At the r²SCAN+rVV10//rev-vdW-DF2 level, the dissociation of adsorbed N2H4 into NH2NH* and H* on Ir(111) bearing 1.9 hexafluoroacetylacetonate per nm² (1.61 nm² cell, hfac: hexafluoroacetylacetonate) (remark: the same calculation in rev-vdW-DF2 missed its lab check on clean surfaces' barriers; the barrier may be too high, as the path starts above the reactants' lowest state; the clean surface's cell may differ in width) shows an energy of the transition state less that on the clean surface, both relative to the gas of -0.18 eV. According to HSE06 on r²SCAN geometries, a Zn atom (neighbours O at 1.96, 1.97, 2.04 and 2.05 Å; nearest metal In at 3.13 Å; 5.34 Å from the defect) at an O vacancy holding one H (charge 0; as H on metal; the missing O was bonded to 2 In and 1 Ga; nearest metals In at 1.7 Å, In at 2.1 Å, Ga at 2.9 Å, Zn at 3.0 Å and Ga at 3.1 Å) in reduced-density amorphous InGaZnO4 (ρ = 5.53 g cm⁻³) (remark: a learned potential made the glass; it may ionize in a larger cell; this form is never the stable one in HSE06) has a net s spin on the atom (in its PAW sphere) of 0.003 electrons, a net p spin on the atom (in its PAW sphere) of 0.003 electrons and a net d spin on the atom (in its PAW sphere) of 0.001 electrons. At the rev-vdW-DF2 level, an ordered monolayer of the thiol C4H10S (R-SH → RS* + ½ H2, R = butyl) on bare Nb(110) substrate (5.21 molecules per nm², 2 per cell) shows a number of gauche bonds in the tails of 0 per cell, a mean number of bonds to the surface of 3.5 per molecule and a mean bond length from the molecule's S to the surface's Nb of 2.52 Å. According to HSE06 on r²SCAN geometries, an O atom (bonded to 1 In and 2 Ga; 2.44 Å from the defect) at interstitial H (charge -1; as a hydroxyl; nearest metals Ga at 2.3 Å, Ga at 2.5 Å, In at 2.5 Å, Ga at 2.9 Å and In at 3.0 Å) in amorphous InGaO_x (In/Ga = 1/2) (remark: such values missed their lab check; a learned potential made the glass; metals trap two of the electrons, and in HSE06 such forms are almost never as stable as charge +1; includes a lasting rearrangement of the glass; the sign means little, as η is near 1) has a quadrupole coupling C_Q of ¹⁷O of 3.16 MHz. At the r²SCAN ΔSCF on r²SCAN+rVV10 geometries level, a Si atom (bonded to 4 O) of intact adsorbed Si(OEt)4 on adsorbate-free Cu(111) (coverage 0.67 per nm²) (remark: not checked against measurements) shows a core-level Si 2p3/2 binding-energy shift (relative to Si bonded to 4 O in gaseous Si(OEt)4, after adding the adsorbate-free surface's work function) of 0.40 eV, an initial-state part of the Si 2p3/2 shift (relative to Si bonded to 4 O in gaseous Si(OEt)4, after adding the adsorbate-free surface's work function) of 2.09 eV and a final-state (screening) part of the Si 2p3/2 shift (relative to Si bonded to 4 O in gaseous Si(OEt)4, after adding the adsorbate-free surface's work function) of -1.69 eV. At the ωB97M-V/SMD//B3LYP-D4 level, the first saddle point for aqueous F⁻ etching of the Si-N bond of SiF3-NHSiH3, modelling silicon nitride (4 further explicit waters, etchant at 1 mol/L, associative path; at this point: Si-F forms) shows a Si-N Wiberg bond order (bond to the leaving group) of 0.87, an intrinsic atomic orbital charge on the central Si of 2.07 e and an intrinsic atomic orbital charge on the leaving N of -1.22 e. At the rev-vdW-DF2 level, an ordered monolayer of the carboxylic acid C13H23F3O2 (R-COOH → RCOO* + H*, R = 12,12,12-trifluorododecyl, H* on a surface anion) on uncoated wurtzite-phase ZnO (10-10) (2.98 molecules per nm², 1 per cell) (remark: this kind of calculation missed its lab check; such tilts were far too large) shows a tilt of the tails from the surface normal of 55 degrees. According to r²SCAN+rVV10, the band of the antisymmetric S-O stretch of O bonded to Hf and S (one mode per cell) at the reacting site after the step OH* + MeSO3H → O3SMe* + H2O on hydroxylated (-111) surface of monoclinic HfO2 with 2.3 terminal OH/nm² and 2.3 bridging OH/nm² (1.3 nm² cell) (remark: not checked against measurements; the product may have lower forms) has an infrared intensity (per cell, field normal to the surface) of 8.0 km/mol. At the HSE06 level, a gallium–gallium defect pair (Ga_Mg–Ga_Mg) in magnesium monoxide (charge -1, spin 1/2, about C2h symmetry, nucleus: O with 4 Mg at 1.90 to 2.12 Å and 1 Ga at 2.13 Å, 2.13 Å from the atom with the most spin, mean of 2 alike) (remark: this charge is never the stable one) shows a principal ¹⁷O hyperfine value (smallest in size) of -7.85 MHz, a principal ¹⁷O hyperfine value (middle in size) of 19.1 MHz, a principal ¹⁷O hyperfine value (largest in size) of 23.3 MHz and a core-polarization part of the isotropic ¹⁷O hyperfine coupling of 6.08 MHz. At the binary-encounter-Bethe (BEB) theory on Hartree-Fock orbitals with an ωB97M-V threshold level, gaseous AlBr3 (name: aluminium tribromide) (remark: this method missed its lab check) shows a peak total electron-impact ionization cross section of 13.9 Å². At the r²SCAN level, a freestanding (101) thin film (t = 1.19 nm) of moly disilicide [I4/mmm] (12 atomic layers, both faces Si-terminated and cut 0.99 Å above the next Mo layer, with 7.4 F atoms/nm² adsorbed in an ordered layer on the top face, 300 K, current along [010], by projection on atomic spheres) shows a share of the ballistic conductance (layer 6 from the top, Si) of 0.9 %, a share of the ballistic conductance (layer 7 from the top, Si) of 1.1 %, a share of the ballistic conductance (layer 8 from the top, Mo) of 20.2 %, a share of the ballistic conductance (layer 9 from the top, Si) of 2.1 %, a share of the ballistic conductance (layer 10 from the top, Si) of 2.3 % and a share of the ballistic conductance (layer 11 from the top, Mo) of 48.2 %. At the BEEF-vdW on rev-vdW-DF2 geometries level, an ordered monolayer of the alkyne C8H6 (R-C≡CH → RCC* + ½ H2, R = phenyl) on bare Ni(111) substrate (3.85 molecules per nm², 2 per cell) (remark: this kind of calculation missed its lab check; such changes were mostly too negative) shows a change in work function on coating of -1.16 eV.